Compound & Space group & System & Theory & Remark & Result \\
\hline
CuRh3Ti2 & - & film with its surfaces parallel to the (10-10) planes, about 7 Å thick ({211} on the underlying cubic axes), with Mn for the outermost Cu & HSEsol & - & density of states within about 0.2 eV of the Fermi level 0.422 states/eV per atom; spin polarisation near the Fermi level 7.71 %; largest spin moment on one atom 4.417 μB \\
SnVTiS6 & R3, #146 & 2D form, 1 layer & r²SCAN+D3(BJ) & - & density of states within about 0.2 eV of the Fermi level 0.320 states/eV per atom \\
ZrHf2Mg & P4mm, #99 & - & OFR2 & - & density of states within about 0.2 eV of the Fermi level 0.939 states/eV per atom; mean Fermi velocity 2.703 10⁵ m/s \\
GaRh2Sc4 & R-3m, #166 & - & HISS & - & density of states within about 0.2 eV of the Fermi level 0.368 states/eV per atom \\
FeMnBaAs2 & I-4m2, #119 & (100) facet, 3.9 Å film & PBEsol & - & density of states within about 0.2 eV of the Fermi level 0.669 states/eV per atom; spin polarisation near the Fermi level -36.93 %; largest spin moment on one atom 3.233 μB \\
Nb3C2 & R-3c, #167 & (0001) facet, 12.5 Å film & PBEsol & - & density of states within about 0.2 eV of the Fermi level 0.502 states/eV per atom \\
W2VCN2 & P-6m2, #187 & - & r2SCAN & - & density of states within about 0.2 eV of the Fermi level 0.340 states/eV per atom \\
NiCo3Fe3 & I4mm, #107 & (110) facet, 3.5 Å film & PBEsol & - & density of states within about 0.2 eV of the Fermi level 1.146 states/eV per atom; spin polarisation near the Fermi level -65.42 %; largest spin moment on one atom 2.861 μB \\
Ni3GeSi & - & film with its surfaces parallel to the (11-20) planes, about 8 Å thick (on the ordered crystal's own axes), with V for the outermost Ge & r2SCAN & - & density of states within about 0.2 eV of the Fermi level 0.646 states/eV per atom; spin polarisation near the Fermi level 13.68 %; largest spin moment on one atom 1.913 μB \\
Ta2NiSe6 & C2/m, #12 & - & rVV10 & - & density of states within about 0.2 eV of the Fermi level 0.198 states/eV per atom \\
MnCo2Al & Fm-3m & (110) surface, 8.0 Å film & BEEF-vdW & - & density of states within about 0.2 eV of the Fermi level 0.847 states/eV per atom; spin polarisation near the Fermi level 28.46 %; largest spin moment on one atom 3.120 μB \\
Pt3GeBi5 & P31m, #157 & (10-10) facet, 11.4 Å film & HSE06 & doubtful & density of states within about 0.2 eV of the Fermi level 0.321 states/eV per atom \\
orthorhombic Np & - & (001) facet, 3.5 Å film & PBEsol & - & density of states within about 0.2 eV of the Fermi level 4.179 states/eV per atom \\
CuNbSe2 & P63mc, #186 & (11-20) facet, 7.0 Å film & r2SCAN & - & density of states within about 0.2 eV of the Fermi level 0.195 states/eV per atom \\
IrRu3 & Pmmn, #59 & (100) facet, 8.5 Å film & r2SCAN & - & density of states within about 0.2 eV of the Fermi level 1.049 states/eV per atom \\
NiTaP & Pnma, #62 & (100) facet, 12.1 Å film & mBEEF & - & density of states within about 0.2 eV of the Fermi level 0.553 states/eV per atom \\
In8Mg & I4/mmm, #139 & (001) facet, 7.3 Å film & r²SCAN+SOC & doubtful & density of states within about 0.2 eV of the Fermi level 0.170 states/eV per atom \\
AlHf4C2Se & P-6m2, #187 & - & HSE06 & - & density of states within about 0.2 eV of the Fermi level 0.146 states/eV per atom \\
RuLaSi2 & P21/m, #11 & (010) facet, 10.2 Å film & HISS+SOC & - & density of states within about 0.2 eV of the Fermi level 0.243 states/eV per atom \\
Sn6Cu3Co & P21/c, #14 & (001) facet, 9.1 Å film & HSE06 & - & density of states within about 0.2 eV of the Fermi level 0.314 states/eV per atom \\
HfCuGe2 & P4/nmm & (101) surface, 3.5 Å film & HSE06 & - & density of states within about 0.2 eV of the Fermi level 0.405 states/eV per atom \\
Y3CoTe & P21/m & (010) surface, 7.8 Å film & vdW-DF-cx & - & density of states within about 0.2 eV of the Fermi level 0.808 states/eV per atom \\
Cr2Sc2CSi2 & C2/m, #12 & - & HSE06 & - & density of states within about 0.2 eV of the Fermi level 0.197 states/eV per atom \\
Ba5Ag & P4/mmm & (110) surface, 8.8 Å film & r²SCAN+SOC & - & density of states within about 0.2 eV of the Fermi level 1.427 states/eV per atom \\
IrLa3 & Pnma, #62 & (100) facet, 3.7 Å film & HSE06 & - & density of states within about 0.2 eV of the Fermi level 1.198 states/eV per atom \\
In2Ti5Sb & I4/mmm, #139 & (100) facet, 6.2 Å film & HSE06 & - & density of states within about 0.2 eV of the Fermi level 0.758 states/eV per atom \\
NiFeHf6 & I4/mmm, #139 & (100) facet, 6.7 Å film & r2SCAN & - & density of states within about 0.2 eV of the Fermi level 1.011 states/eV per atom \\
Sn5AgSb4 & I4/mmm, #139 & - & BEEF-vdW & - & density of states within about 0.2 eV of the Fermi level 0.554 states/eV per atom \\
TiRb2F5 & Immm, #71 & (010) facet, 12.6 Å film & r²SCAN+D3(BJ)-ATM & - & density of states within about 0.2 eV of the Fermi level 0.145 states/eV per atom; spin polarisation near the Fermi level 100 %; largest spin moment on one atom 0.857 μB \\
FeBa3Sb2O6 & P-3m1, #164 & (10-10) facet, 5.0 Å film & PBEsol & not the ground state & density of states within about 0.2 eV of the Fermi level 0.425 states/eV per atom; spin polarisation near the Fermi level -40.46 %; largest spin moment on one atom 2.722 μB \\
TiBi4 & C2/c & (001) surface, 6.8 Å film & r2SCAN & doubtful: the cells may differ in a second way, such as a distortion that only some of them made, so their differences needn't come from the stated change & density of states within about 0.2 eV of the Fermi level 0.405 states/eV per atom \\
Au4In & I4/m & (100) surface, 13.2 Å film & PBEsol & - & density of states within about 0.2 eV of the Fermi level 0.255 states/eV per atom \\